DFT results

the reaction MoO2Br2(g) + 5 SiH2I2(g) → MoSi2(s) + SiBr2(g) + 2 SiO(g) + 5 H2(g) + 5 I2(g) was studied in r²SCAN+rVV10//rev-vdW-DF2 (remark: this method missed its lab check, putting depositions too far uphill), where its electronic reaction energy equals 9.69 eV, its reaction free energy with each gas at 1 bar (200 °C) equals 5.55 eV, its reaction free energy with each gas at 1 bar (300 °C) equals 4.76 eV and its reaction free energy with each gas at 1 bar (400 °C) equals 3.97 eV.
Within r²SCAN+rVV10, the reaction O-H* + Hf(MeCp)2Me(OMe) → O-Hf(MeCp)2(OMe)* + CH4 (Hf(MeCp)2Me(OMe) = methoxo(methyl)bis(methylcyclopentadienyl)hafnium) at a full inhibitor layer of aniline (bound by aniline + OH* → C6H6N* + H2O; 4.2 per nm²), less one molecule per cell, on a-HfO2 (6.7 OH/nm²) (in-plane cell area 1.19 nm²) (remark: not checked against measurements; a surface atom is drawn up, over an unknown barrier; one patch of a glass that a learned potential made) is found to have a reaction energy (from the separated reactants to the adsorbed products) of -0.53 eV and a reaction energy (from the separated reactants to the separated products) of -0.58 eV.
Within r²SCAN+rVV10, 1-octanethiol adsorbed on a-Al2O3 (7.2 OH/nm²) (in-plane cell area 2.22 nm²) (remark: one patch of a glass that a learned potential made; the slab has a lower form) is found to have a change in the cell's dipole moment on adsorption (positive if its positive end points outward) of 0.39 e Å, a zero-point correction to the adsorption energy of 0.06 eV and a harmonic entropy of adsorption (250 °C, 1 bar) of -218 J/(mol K).
Within DFT-r2SCAN, an O atom (bonded to 2 In and 2 Zn; 3.68 Å from the defect) at an O vacancy (charge 0; the missing O was bonded to 1 In, 1 Ga and 1 Zn; nearest metals In at 1.4 Å, Ga at 1.4 Å, Zn at 2.6 Å, Zn at 3.4 Å and Zn at 3.5 Å) in low-density amorphous InGaZnO4 (5.24 g/cm³) (remark: such values missed their lab check; a learned potential made the glass) is found to have a quadrupole coupling C_Q of ¹⁷O of 1.94 MHz and a field-gradient asymmetry η of 0.44.
Vanadium substituting for Si adjacent to interstitial H in 4H-SiC (4H polytype, charge +1, C1 but nearly Cs symmetry, local vibrational mode: the highest of 2, mainly a stretch of C-H) was studied in DFT-r2SCAN (remark: rough, as the stretch pulls hard on its neighbours), where its isotope shift of the harmonic wavenumber (D in place of the defect's H) equals -830.9 cm-1, its harmonic H/D wavenumber ratio (D in place of the defect's H) equals 1.372 and its isotope shift of the harmonic wavenumber (¹³C in place of ¹²C at a C 1.09 Å from the defect's H) equals -7.1 cm-1.
Within CCSD(T)//ωB97X-D3(BJ), the gas-phase dissociative electron attachment e⁻ + SnH(OMe) → Sn(OMe) + H⁻ (remark: not checked against measurements) is found to have a thermochemical threshold energy at 0 K of 1.96 eV.
the Ru_Al point defect in the uppermost plane of the Al-terminated (110) facet of γ-TiAl (indices given with respect to the four-atom unit cell) was studied in BEEF-vdW on rescaled rev-vdW-DF2 geometries (remark: the same calculation in rev-vdW-DF2 missed its lab check on pure metals), where its substitution energy (Ru taken from solid Ru, Al returned to solid Al) equals 0.17 eV and its segregation energy (from the like site 5.5 Å deep, negative if this site is favored) equals 0.35 eV.
Within DFT-r2SCAN, an O atom (bonded to 3 Ga; 2.91 Å from the defect) at interstitial H (charge +1; as a hydroxyl; nearest metals Ga at 2.5 Å, Ga at 2.7 Å, Ga at 2.8 Å, Ga at 2.8 Å and Ga at 2.8 Å) in amorphous Ga2O3 (remark: such values missed their lab check; a learned potential made the glass) is found to have a quadrupole coupling C_Q of ¹⁷O of 4.95 MHz and a field-gradient asymmetry η of 0.25.
Within DFT-PBEsol, a random distribution of Si on the Ti sublattice of TiSi2 (space group Cmcm) (3.0 defects per 100 lattice sites, i.e. 9% of the Ti sublattice) (remark: many defects may have changed form on relaxing) is found to have a root-mean-square displacement of the atoms from their lattice sites of 0.13 Å and a largest principal strain against the perfect crystal at equal volume (in any cell, uncertain by up to 2 points) of 0.6 %.
Within DFT-HSE06, the Os_{i} defect in diamond cubic Si (space group Fd-3m) (charge +1, spin 1/2, about D2d symmetry, nucleus: Si with 4 Si at 2.35 to 2.36 Å, 4.5 Å from the atom with the most spin, mean of 8 alike) (remark: sensitive to the k-mesh; the isotropic part lacks core polarization) is found to have an isotropic ²⁹Si hyperfine coupling a of -4.73 MHz and an axial ²⁹Si hyperfine coupling b (A∥ = a + 2b) of -0.36 MHz.
O at an interstitial site in amorphous In-Ga-Zn oxide (In:Ga:Zn = 4:1:1 at. ratio) (at a site where it rests at charge 0 as a peroxide ion, with O bonded to Ga at 1.94 Å, Zn at 2.11 Å, In at 2.47 Å, and O bonded to In at 2.25 Å, In at 2.29 Å) was studied in DFT-r2SCAN (remark: a learned potential made the glass; not checked against measurements, and a related check on crystals missed; a single hole may be bound too weakly; one site in one model), where its transition level below conduction band (0/-1) equals 0.67 eV, its transition level below conduction band (-1/-2) equals 0.41 eV, its transition level above valence band (0/-1) equals 0.55 eV and its transition level above valence band (-1/-2) equals 0.81 eV.
NH2N adsorbed on Mo(321) was studied in rev-vdW-DF2 (remark: this method missed its lab check), where its formation energy (against NH3(g) and H2(g)) equals -0.24 eV.
The O atom (of those within 4 Å) whose 1s level changes most at an O vacancy (charge +2) in a-InGaZnO (In:Ga:Zn = 3:1:2) was studied in r²SCAN with a full core hole (remark: such values missed their lab check; a learned potential made the glass; some sites include a lasting rearrangement of the glass), where its shift of the centroid of the O K-edge absorption (relative to the same atom without the defect, mean over 16 sites) equals -0.02 eV, its shift of the centroid of the O K-edge absorption (relative to the same atom without the defect, lowest of 16 sites) equals -0.30 eV, its shift of the centroid of the O K-edge absorption (relative to the same atom without the defect, highest of 16 sites) equals 0.34 eV and its scatter (1σ) of the shift of the centroid of the O K-edge absorption (over 16 sites) equals 0.19 eV.
Within r²SCAN+rVV10, one CO molecule in H-containing amorphous SiOCN (11 at.% H, simulated as Si40O40N18C10H14) (static structure, most stable location in one simulation box, center-to-nearest-atom distance in undisturbed glass: 3.03 Å, shortest contact: O···H 2.67 Å) (remark: the glass is a bond-switching model; for the intact gas, which may also react with the glass) is found to have a harmonic wavenumber of the guest with the glass held still (highest mode) of 2190 cm-1, a harmonic wavenumber of the guest with the glass held still (2nd highest mode) of 110 cm-1, a harmonic wavenumber of the guest with the glass held still (3rd highest mode) of 90 cm-1, a harmonic wavenumber of the guest with the glass held still (4th highest mode) of 60 cm-1, a harmonic wavenumber of the guest with the glass held still (5th highest mode) of 60 cm-1 and a harmonic wavenumber of the guest with the glass held still (6th highest mode) of 50 cm-1.
the gas-phase ligand exchange MoCl5 + SiH2I2 → MoCl4I + SiH2ClI was studied in transition-state theory with Eckart tunneling on r²SCAN-D4//ωB97X-D3(BJ) (remark: not checked against measurements), where its log10 of the rate constant in cm³ molecule⁻¹ s⁻¹ (100 °C, high-pressure limit) equals -24.7, its log10 of the rate constant in cm³ molecule⁻¹ s⁻¹ (200 °C, high-pressure limit) equals -22.9, its log10 of the rate constant in cm³ molecule⁻¹ s⁻¹ (300 °C, high-pressure limit) equals -21.6 and its log10 of the rate constant in cm³ molecule⁻¹ s⁻¹ (400 °C, high-pressure limit) equals -20.7.
Within r²SCAN+rVV10, polar orthorhombic (Pca21) ZrO2 with Sc on 6.25% of the cation sites and F on 3.12% of the anion sites (stress-free, one quasi-random Zr30Sc2O62F2 cell, lowest unconstrained path found for polarization reversal in 32 formula units) is found to have a volume per cation site (at the transition state) of 33.53 Å³ and a theoretical band gap (at the transition state) of 4.34 eV.
The reaction [C2H3O2]* + Ru(dmpd)2 → dmpd* + [C2H3O2]Ru(dmpd) (Ru(dmpd)2 = bis(2,4-dimethylpentadienyl)ruthenium) at a full inhibitor layer of acetic acid (bound by AcOH + OH* → C2H3O2* + H2O; 3.4 per nm²) on a-SiO2 (4.1 OH/nm²) (in-plane cell area 1.45 nm²) was studied in HSE06-D3(BJ)//r²SCAN+rVV10 (remark: not checked against measurements; one patch of a glass that a learned potential made; the slab has a lower form), where its reaction energy (from the separated reactants to the separated products) equals 1.64 eV.
antipolar orthorhombic (Pbca) Hf0.5Zr0.5O2 co-doped with 12.5 cat.% In and 12.5 cat.% Nb (fully relaxed, single Hf12Zr12In4Nb4O64 SQS) was studied in DFT-r2SCAN (remark: not checked against measurements), where its energy relative to the polar Pca21 phase equals -8.8 meV per formula unit.
Al_ad on Al-terminated RhAl(111) (CsCl type) (most stable bulk-truncated termination) was studied in DFT-PBEsol (remark: the same calculation in r2SCAN missed its lab check on pure metals' adatoms; this ideal face wouldn't be stable in equilibrium), where its migration barrier equals 0.93 eV.
Within HSE06 on r²SCAN geometries, an In atom (bonded to 7 O; to 5 O without the defect; 2.31 Å from the defect) at interstitial H (charge -1; as a hydroxyl; nearest metals In at 2.3 Å, Zn at 2.3 Å, In at 2.4 Å, In at 2.5 Å and In at 2.9 Å) in amorphous In-Zn mixed oxide with a molar In-to-Zn ratio of 2:1 (remark: such values missed their lab check, which had only other elements; a learned potential made the glass; it may ionize in a larger cell; metals trap two of the electrons, and in HSE06 such forms are almost never as stable as charge +1; includes a lasting rearrangement of the glass) is found to have a quadrupole coupling C_Q of ¹¹⁵In of -307 MHz.
a shorted capacitor of wurtzite Al0.67Sc0.33N (0001) between Al(111) electrodes (8 cation planes thick, ordered alloy with zigzag chains of the rarer cation, fcc Al strained to fit the film, abrupt single-domain model, with 1/3 N removed and 1/3 O added for each outermost cation at its top interface) was studied in TASK on r²SCAN+rVV10 geometries (remark: not checked against measurements; an electrode reconstructed; such voltages were far off in lab checks, mostly with the wrong sign), where its built-in voltage (top electron barrier minus bottom, at zero displacement field) equals -0.42 V.
Within RPBE ΔSCF on r²SCAN+rVV10 geometries, a surface Ru atom (bonded to 6 Al and 4 Ru, and to Al of the adsorbate; level with the adsorbate-free surface's top heavy atom) beside reacted AlCl3 (split into AlCl2 (on Ru) and Cl (on Al and Ru)) on bare RuAl(110) (coverage 1.00 per nm²) (remark: its lab check passed, but had no case like this; other products may be lower) is found to have a core-level Ru 3d5/2 binding-energy shift (relative to the substrate's own line) of 0.05 eV.
Within DFT-r2SCAN, silicon (space group Fd-3m) substitutionally doped with bismuth to 3.9×10²⁰ atoms/cm³ (0.781 atomic percent) (ordered neutral dopants, r2SCAN lattice parameters of the pristine host, site symmetry -43m) (remark: not checked against measurements) is found to have a mean nearest-neighbor distance of Bi of 2.624 Å, a displacement of Bi from the lattice site of 0.00 Å and a mean nearest-neighbor distance of the replaced atom in the undoped host of 2.357 Å.
Within optB88-vdW//rev-vdW-DF2, CH3 adsorbed on Ru(10-15) (slab cell with a surface area of 1.35 nm²) (remark: the surface itself rearranges; a forced packing, past saturation) is found to have a mean adsorption energy per adsorbate (negative if bound) (14.8 per nm²) of -1.28 eV.